Calculated properties

We ran DFT-LDA on Ca4H6BrCl (space group C2/m) (+1.5% biaxial strain in the (010) plane) and found that its mean clamped-ion dielectric constant is 5.109 and its mean long-wavelength refractive index is 2.260.

We ran SG4 on hexagonal MoScC$_{2}$ (space group P6$_{3}$/mmc) (remark: without LO-TO splitting) and found that its highest Γ-point phonon frequency is 650 cm^-1.